First-principles data

When CH3C/Mo(321) (periodic surface cell of 1.11 square nanometres) is calculated with rev-vdW-DF2 (remark: at best metastable in rev-vdW-DF2), the surface work function at 12.6 adsorbates/nm² is 3.42 eV and the mean Bader partial charge summed over each adsorbate, at 12.6 adsorbates per square nanometer is -0.77 e.
When a free-standing 0.82 nm diameter [110] nanowire of Ir (space group Fm-3m) (10 atoms per repeat) is calculated with r²SCAN (remark: this method missed its lab check on elements' work functions; magnetic here, unlike the bulk, perhaps spuriously), the work function Φ is 5.23 eV.
We ran PBEsol on rescaled r²SCAN geometries on a freestanding 1.18-nm-diameter nanowire oriented along the [0001] direction of MoP (molybdenum monophosphide) (space group #187) (wire stoichiometry Mo12P12, 24 atoms in the 1D unit cell) (remark: this method missed its lab check on elements' work functions) and found that its work function Φ is 4.73 eV.
We ran PBEsol on rescaled r²SCAN geometries on a free-standing 1.83 nm thick (111) film of TiN (space group Fm-3m) (15 atomic layers, both faces Ti-terminated) (remark: this method missed its lab check on elements' work functions) and found that its work function Φ is 4.58 eV.
When a free-standing 0.46 nm diameter [2-1-10] nanowire of VSi2 (space group P6222) (6 atoms per repeat, as V2Si4) is calculated with RPBE on rescaled r²SCAN geometries (remark: this method missed its lab check on elements' work functions; counted from a Fermi level inside its gap), the work function Φ is 4.40 eV.
We ran r²SCAN on an unsupported 0.72-nm-thick nanosheet with (100) faces, made of NiAl (nickel monoaluminide) (space group #221) (5 atomic layers, symmetric Al termination) (remark: this method missed its lab check on elements' work functions) and found that its work function Φ is 3.94 eV.
We ran rev-vdW-DF2 on an adlayer of CHC on Cu(111) (0.9 nm² cell) and found that its surface work function at 13.3 adsorbates/nm² is 3.70 eV and its mean Bader partial charge summed over each adsorbate, at 13.3 adsorbates per square nanometer is -0.39 e.
When initially clean Ni(111) after adsorption of 9.6 S atoms per nm² (in-plane supercell area: 0.62 nm2) is calculated with RPBE//r²SCAN+rVV10 (remark: a rebuilt layer, which a real surface needn't reach; its electronic state is in doubt; r2SCAN+rVV10 missed its lab check on level shifts), the work function Φ is 4.74 eV and the change in work function from the unmodified surface is -0.18 eV.
When a free-standing 1.33 nm thick (100) film of Rh (space group Fm-3m) (7 atomic layers) is calculated with PBEsol on rescaled r²SCAN geometries (remark: this method missed its lab check on elements' work functions), the work function Φ is 5.20 eV.
When a coherent epitaxial W film on Mg(0001) (θ = 2 ML) is calculated with r²SCAN+rVV10, the Φ is 4.00 eV, the minimum first-layer–substrate Mg distance is 3.04 Å, the magnitude of the topmost atomic layer's Hirshfeld magnetic moment per atom (spin only) is 0.00 μB and the E_d − E_F of the surface layer is 0.19 eV.
When a pseudomorphic Ag film on monolayer WSe2 (θ = 3 ML) is calculated with r²SCAN+rVV10, the Φ is 3.90 eV, the minimum first-layer–substrate Se distance is 2.69 Å, the first-layer Bader charge per atom is 0.03 e, the magnitude of the topmost atomic layer's Hirshfeld magnetic moment per atom (spin only) is 0.00 μB and the E_d − E_F of the surface layer is -4.20 eV.
When a freestanding 0.78-nm-diameter nanowire oriented along the [110] direction of RuSi (ruthenium monosilicide) (space group #221) (wire stoichiometry Ru8Si8, 16 atoms in the 1D unit cell) is calculated with RPBE on rescaled r²SCAN geometries (remark: this method missed its lab check on elements' work functions), the work function Φ is 4.37 eV.
We ran rev-vdW-DF2 on an adlayer of atomic Al on Al-terminated γ-TiAl(110) (periodic surface cell of 1.37 square nanometres) (remark: lies above a mixture of thinner and denser layers in rev-vdW-DF2) and found that its surface work function at 13.1 adsorbates/nm² is 4.42 eV, its mean Bader partial charge summed over each adsorbate, at 13.1 adsorbates per square nanometer is -0.04 e, its surface work function at 15.3 adsorbates/nm² is 4.40 eV and its mean Bader partial charge summed over each adsorbate, at 15.3 adsorbates per square nanometer is -0.04 e.
We ran RPBE on rescaled r²SCAN geometries on an unsupported 3.06-nm-thick nanosheet with (001) faces, made of NiSi (nickel monosilicide) (space group #62) (44 atomic layers, Si termination top and bottom, bulk-truncated d_12(Si–Ni) = 0.59 Å) (remark: this method missed its lab check on elements' work functions) and found that its work function Φ is 4.42 eV.
We ran rev-vdW-DF2//r²SCAN+rVV10 on a rearranged form of bare C54-TiSi2(001), after adsorbing 11.5 Cl per nm² (in-plane supercell area: 1.57 nm2) (remark: a rebuilt layer, which a real surface needn't reach) and found that its work function Φ is 5.47 eV and its change in work function from the unmodified surface is 0.89 eV.
We ran rev-vdW-DF2 on NO/Ru(10-11) (periodic surface cell of 0.93 square nanometres) and found that its surface work function at 1.1 adsorbates/nm² is 5.35 eV, its mean Bader partial charge summed over each adsorbate, at 1.1 adsorbates per square nanometer is -0.97 e, its surface work function at 3.2 adsorbates/nm² is 5.64 eV, its mean Bader partial charge summed over each adsorbate, at 3.2 adsorbates per square nanometer is -0.95 e, its surface work function at 4.3 adsorbates/nm² is 5.69 eV and its mean Bader partial charge summed over each adsorbate, at 4.3 adsorbates per square nanometer is -0.79 e.
We ran r²SCAN on a freestanding 0.46-nm-diameter nanowire oriented along the [100] direction of Al3Sc (scandium trialuminide) (space group #221) (wire stoichiometry Al3Sc, 4 atoms in the 1D unit cell) (remark: this method missed its lab check on elements' work functions; magnetic here, unlike the bulk, perhaps spuriously) and found that its work function Φ is 3.67 eV.
When initially clean Al(110) after adsorption of 8.9 H atoms per nm² (in-plane supercell area: 0.90 nm2) is calculated with r²SCAN+rVV10 (remark: a rebuilt layer, which a real surface needn't reach; this method missed its lab check on level shifts), the work function Φ is 4.72 eV and the change in work function from the unmodified surface is 0.54 eV.
We ran r²SCAN on an unsupported 1.71-nm-thick nanosheet with (001) faces, made of TaP (tantalum monophosphide) (space group #109) (12 atomic layers thick, inequivalent surfaces, Ta termination on top) (remark: this method missed its lab check on elements' work functions; magnetic here, unlike the bulk, perhaps spuriously) and found that its electron work function W, mean of the top and bottom sides is 4.76 eV.
When C5H5 adsorbed on Co(0001) (periodic surface cell of 1.33 square nanometres) is calculated with rev-vdW-DF2 (remark: at best metastable in rev-vdW-DF2), the surface work function at 3.8 adsorbates/nm² is 3.88 eV and the mean Bader partial charge summed over each adsorbate, at 3.8 adsorbates per square nanometer is -0.54 e.
When a coherent epitaxial Zn film on Cu(110) (θ = 3 ML) is calculated with r²SCAN+rVV10, the Φ is 4.52 eV, the minimum first-layer–substrate Cu distance is 2.55 Å, the first-layer Bader charge per atom is 0.08 e and the magnitude of the topmost atomic layer's Hirshfeld magnetic moment per atom (spin only) is 0.00 μB.
When the (CH3)3CN(ads) layer on hex-MoSi2(10-11) (Si-term.) (periodic surface cell of 1.78 square nanometres) is calculated with rev-vdW-DF2, the surface work function at 2.2 adsorbates/nm² is 3.90 eV, the mean Bader partial charge summed over each adsorbate, at 2.2 adsorbates per square nanometer is -1.43 e, the surface work function at 2.8 adsorbates/nm² is 3.76 eV, the mean Bader partial charge summed over each adsorbate, at 2.8 adsorbates per square nanometer is -1.44 e, the surface work function at 3.4 adsorbates/nm² is 3.61 eV and the mean Bader partial charge summed over each adsorbate, at 3.4 adsorbates per square nanometer is -1.44 e.
When pseudomorphic Au on TiN(111) with a full monolayer of O on the next N sites (θ = 2 ML) is calculated with r²SCAN+rVV10 (remark: an idealized termination), the Φ is 5.37 eV, the minimum first-layer–substrate O distance is 2.51 Å, the first-layer Bader charge per atom is 0.10 e, the magnitude of the topmost atomic layer's Hirshfeld magnetic moment per atom (spin only) is 0.00 μB and the E_d − E_F of the surface layer is -3.49 eV.
We ran rev-vdW-DF2 on CH3C/PtSi(011), Si-terminated (axes b < a < c) (periodic surface cell of 1.58 square nanometres) (remark: the surface itself rearranges; at best metastable in rev-vdW-DF2) and found that its surface work function at 5.1 adsorbates/nm² is 3.69 eV, its mean Bader partial charge summed over each adsorbate, at 5.1 adsorbates per square nanometer is -1.19 e, its surface work function at 8.2 adsorbates/nm² is 3.85 eV and its mean Bader partial charge summed over each adsorbate, at 8.2 adsorbates per square nanometer is -1.38 e.
When a coherent epitaxial Rh film on Ta(110) (θ = 2 ML) is calculated with r²SCAN+rVV10, the Φ is 5.00 eV, the minimum first-layer–substrate Ta distance is 2.61 Å, the first-layer Bader charge per atom is -0.45 e, the magnitude of the topmost atomic layer's Hirshfeld magnetic moment per atom (spin only) is 1.28 μB and the E_d − E_F of the surface layer is -1.59 eV.
We ran PBEsol on rescaled r²SCAN geometries on a freestanding 0.8-nm-diameter nanowire oriented along the [110] direction of RuAl (ruthenium monoaluminide) (space group #221) (wire stoichiometry Al8Ru8, 16 atoms in the 1D unit cell) (remark: this method missed its lab check on elements' work functions) and found that its work function Φ is 4.30 eV.
When pseudomorphic V on monolayer h-BN (2 monolayers) is calculated with r²SCAN+rVV10, the Φ is 5.54 eV, the minimum first-layer–substrate N distance is 2.13 Å, the first-layer Bader charge per atom is 0.33 e, the magnitude of the topmost atomic layer's Hirshfeld magnetic moment per atom (spin only) is 0.00 μB and the E_d − E_F of the surface layer is 0.72 eV.
We ran rev-vdW-DF2 on an adlayer of atomic Mo on Si-terminated Mo3Si(110) (1.35 nm² cell) (remark: at best metastable in rev-vdW-DF2) and found that its surface work function at 18.5 adsorbates/nm² is 4.38 eV and its mean Bader partial charge summed over each adsorbate, at 18.5 adsorbates per square nanometer is 0.05 e.
When pseudomorphic Pb on W(100) (3 monolayers) is calculated with r²SCAN+rVV10 (remark: the slab's magnetism may be an artefact), the Φ is 3.92 eV, the minimum first-layer–substrate W distance is 3.06 Å, the first-layer Bader charge per atom is -0.12 e and the magnitude of the topmost atomic layer's Hirshfeld magnetic moment per atom (spin only) is 0.00 μB.
When a freestanding 0.79-nm-diameter nanowire oriented along the [100] direction of Ta (tantalum metal) (space group #229) (9 atoms per period) is calculated with RPBE on rescaled r²SCAN geometries (remark: this method missed its lab check on elements' work functions), the work function Φ is 3.82 eV.
When pseudomorphic Pt on Au(110) (3 monolayers) is calculated with r²SCAN+rVV10 (remark: two layers have merged into one denser, buckled layer), the Φ is 5.72 eV, the minimum first-layer–substrate Au distance is 2.77 Å, the first-layer Bader charge per atom is -0.04 e, the magnitude of the topmost atomic layer's Hirshfeld magnetic moment per atom (spin only) is 0.00 μB and the E_d − E_F of the surface layer is -2.41 eV.
We ran r²SCAN+rVV10 on pseudomorphic rhodium on a bare MgO (100) surface (θ = 2 ML) and found that its Φ is 4.37 eV, its minimum first-layer–substrate O distance is 2.30 Å, its first-layer Bader charge per atom is -0.11 e, its magnitude of the topmost atomic layer's Hirshfeld magnetic moment per atom (spin only) is 1.61 μB and its E_d − E_F of the surface layer is -1.86 eV.